## Co2Ga2Ge (space group P-3m1, #164)
TM results
remark: doubtful: the cell isn't fully relaxed
density of electronic states g(E) within roughly 0.2 eV on either side of the Fermi level: 0.653 states/eV per atom

## ordered Hf0.5Ti1.5P (space group I4mm, #107)
HSE06 hybrid DFT results
elastic constant C33: 341.3 GPa
elastic constant C44: 81.09 GPa
Voigt-Reuss-Hill Poisson ratio ν_VRH: 0.274
aggregate compressional wave velocity V_P: 6.415 km s⁻¹
polycrystalline transverse sound velocity: 3.582 km s⁻¹
θ_D from elastic constants: 478.5 K

## MgBeZn4Se2Te4 (space group Cm)
r2SCAN+D3(BJ)+SOC results
atomic volume: 25.7 A^3/atom

## AgLaY (space group Cmcm, #63)
HSE06 hybrid DFT results
density of electronic states g(E) within roughly 0.2 eV on either side of the Fermi level: 0.876 states/eV per atom